Computed values

reaction Ru(CH2CHCHCH2)(PhEt)* → Ru(CH2CHCHCH)(PhEt)* + H* on Ru(0001), PhEt: ethylbenzene; harmonic transition-state theory on r2SCAN+rVV10//rev-vdW-DF2 (remark: the same calculation in rev-vdW-DF2 missed its lab check on barriers; a bond is so stretched that an adsorbate may be little more than its pieces); log10 kf(200 °C) in s⁻¹ 9.1; log10 kf(300 °C) in s⁻¹ 9.7; log10 kf(400 °C) in s⁻¹ 10.1
reaction Mo(C₆H₆)* → Mo* + C₆H₆* on Si-terminated Mo₅Si₃(110); harmonic transition-state theory on optB88-vdW//rev-vdW-DF2 (remark: the same calculation in rev-vdW-DF2 missed its lab check on barriers; only an estimate, as no saddle converged); log10 kf(200 °C) in s⁻¹ -13.2; log10 kf(300 °C) in s⁻¹ -8.7; log10 kf(400 °C) in s⁻¹ -5.5
reaction Ir(cod)(Cp)* → Ir(cyclo[CCHCHCHCH])(cod)* + H* on Ir(211) precovered with 7.7 CO per nm², 1.82 nm² cell, cod: 1,5-cyclooctadiene; harmonic transition-state theory on rev-vdW-DF2 (remark: this method missed its lab check on clean surfaces' barriers; the saddle has no imaginary mode on a rigid slab; the barrier may be too low, as DFT didn't follow the whole path; may be too fast, as any rise to the separated fragments isn't counted); log10 kf(200 °C) in s⁻¹ 3.6; log10 kf(300 °C) in s⁻¹ 5.1; log10 kf(400 °C) in s⁻¹ 6.2
surface reaction Co(CH₂CHCH₂)(CO)₃(ads) → Co(CH₂CHCH)(CO)₃(ads) + H(ads) on Co/Si-terminated CoSi(100) with 14.1 Si adatoms per nm², 1.56 nm² surface supercell; harmonic transition-state theory on r2SCAN+rVV10//rev-vdW-DF2 (remark: the same calculation in rev-vdW-DF2 missed its lab check on clean surfaces' barriers; the surface itself rearranges; the slab's lower magnetic state isn't used); log10 kf(200 °C) in s⁻¹ 1.6; log10 kf(300 °C) in s⁻¹ 3.7; log10 kf(400 °C) in s⁻¹ 5.2; log10 of the reactive sticking probability at 300 °C -7.5
reaction (Cp)* → CHCHCHCHCH* on Al-terminated Ni2Al3(10-11); harmonic transition-state theory on rev-vdW-DF2 (remark: this method missed its lab check on barriers); log10 kf(200 °C) in s⁻¹ -3.3; log10 kf(300 °C) in s⁻¹ -0.3; log10 kf(400 °C) in s⁻¹ 1.7; log10 of the reverse rate constant in s⁻¹ at 300 °C 1.1
the reaction Rh(acac)3* → Rh(acac)2* + acac* on Rh(111) precovered with 1.3 acac per nm², 1.57 nm² cell, acac: acetylacetonate; harmonic transition-state theory on RPBE//rev-vdW-DF2 (remark: DFT didn't follow the whole path; may be too fast, as any rise to the separated fragments isn't counted; further bonds break past the saddle; the reactant is unbound in this method, so this means little); log10 kf(200 °C) in s⁻¹ -1.0; log10 kf(300 °C) in s⁻¹ 1.7; log10 kf(400 °C) in s⁻¹ 3.6
the reaction SiH3CH3* → CH3* + SiH3* on Si-terminated MnP-type RhSi(011) (axes b < a < c) precovered with 12.6 Si per nm², 1.58 nm² cell; harmonic transition-state theory on RPBE//rev-vdW-DF2 (remark: the search may have missed a lower arrangement of the layer; the reactant is unbound in this method, so this means little); log10 kf(200 °C) in s⁻¹ -7.3; log10 kf(300 °C) in s⁻¹ -4.0; log10 kf(400 °C) in s⁻¹ -1.7
Cl loss from SiHCl₃* to give SiHCl₂* and Cl* on the Si-terminated (112) facet of tetragonal-phase WSi₂ already carrying 6.4 Br adatoms per nm², 1.24 nm² surface supercell; harmonic transition-state theory on r2SCAN+rVV10//rev-vdW-DF2 (remark: the same calculation in rev-vdW-DF2 missed its lab check on clean surfaces' barriers; the surface itself rearranges; the layer has a lower arrangement that the search missed; the barrier may be too high, as the path starts above the reactants' lowest state; the layer rearranges into a higher form than its reference, and a lower one may exist); log10 kf(200 °C) in s⁻¹ -11.6; log10 kf(300 °C) in s⁻¹ -7.5; log10 kf(400 °C) in s⁻¹ -4.6
reaction Co(Me-amd)* + H* → Co* + HMe-amd* on Co/Si-terminated CoSi2(110), HMe-amd: N,N'-dimethylacetamidine, Me-amd: N,N'-dimethylacetamidinate; harmonic transition-state theory on r2SCAN+rVV10//rev-vdW-DF2 (remark: the same calculation in rev-vdW-DF2 missed its lab check on barriers); log10(kf/s⁻¹) at 200 °C, per site at unit coverages 1.4; log10(kf/s⁻¹) at 300 °C, per site at unit coverages 3.4; log10(kf/s⁻¹) at 400 °C, per site at unit coverages 4.9; log₁₀(k_−1/s⁻¹), reverse step, per site with θ = 1 for each reacting adsorbate, T = 300 °C 4.0
dissociation of adsorbed SiCl₂CH₃ to adsorbed CH₃ and SiCl₂ on Sc/Si-terminated ScSi(010) (c < a < b setting); harmonic transition-state theory on optB88-vdW//rev-vdW-DF2 (remark: the same calculation in rev-vdW-DF2 missed its lab check on barriers; only an estimate, as no saddle converged); log10 kf(200 °C) in s⁻¹ 8.4; log10 kf(300 °C) in s⁻¹ 9.4; log10 kf(400 °C) in s⁻¹ 10.1; log₁₀(k_−1/s⁻¹), reverse step, per site with θ = 1 for each reacting adsorbate, T = 300 °C 9.9
the reaction Al(CH3)Cl2* → AlCl2* + CH3* on Al-terminated D023-ZrAl3(110); harmonic transition-state theory on r2SCAN+rVV10//rev-vdW-DF2 (remark: the same calculation in rev-vdW-DF2 missed its lab check on barriers); log10 kf(200 °C) in s⁻¹ 9.1; log10 kf(300 °C) in s⁻¹ 9.6; log10 kf(400 °C) in s⁻¹ 10.0; log₁₀(k_−1/s⁻¹), reverse step, per site with θ = 1 for each reacting adsorbate, T = 300 °C 12.5; log10 of the reactive sticking probability at 300 °C 0.0
step in which adsorbed cyclo[CH(SiI₂)CHCHCHCH] gives up I to the mixed Ni/Si-terminated NiSi(010) surface (axes b < a < c), leaving cyclo[CH(SiI)CHCHCHCH]*; harmonic transition-state theory on optB88-vdW//rev-vdW-DF2 (remark: the same calculation in rev-vdW-DF2 missed its lab check on barriers; a bond is so stretched that an adsorbate may be little more than its pieces); log10 kf(200 °C) in s⁻¹ 11.5; log10 kf(300 °C) in s⁻¹ 11.6; log10 kf(400 °C) in s⁻¹ 11.7